Computed values

Within r2SCAN+rVV10, hexagonal rubidium vanadium bromide RbVBr₃ (P6₃/mmc, No. 194) is found to have a largest atomic magnetic moment of 2.48 Bohr magnetons, a μ_0M of 0.00 T and a FM stabilisation energy against the most favourable competing order of -130 meV per magnetic atom. As measured, it has an ordered moment of 1.53 μB (for V, neutron diffraction). Within r²SCAN, tetragonal CoRh₂Zn intermetallic (P4/mmm, No. 123) is found to have a largest atomic magnetic moment of 2.45 Bohr magnetons, a μ_0M of 0.85 T, an absolute spin polarisation at the Fermi level of 75 % and a FM stabilisation energy against the most favourable competing order of 21 meV per magnetic atom. Within r²SCAN, cubic iron chromium sulfide FeCr₄S₈ (F4̄3m, No. 216) is found to have a largest atomic magnetic moment of 3.45 Bohr magnetons, a μ_0M of 0.31 T, an absolute spin polarisation at the Fermi level of 68 % and a FM stabilisation energy against the most favourable competing order of -70.1 meV per magnetic atom. Within r²SCAN, triclinic Cu₉O₂₀P₄H₂ (P1̄, No. 2) is found to have a largest atomic magnetic moment of 0.68 Bohr magnetons, a μ_0M of 0.00 T and a FM stabilisation energy against the most favourable competing order of -23 meV per magnetic atom.